DFT results

Formula; Space group; Functional; DOS within ~0.2 eV of E_F [states/eV per atom]; Fermi-surface average of v_F [10⁵ m/s]
ScLaZnIn; #216; WC; 0.936; 2.720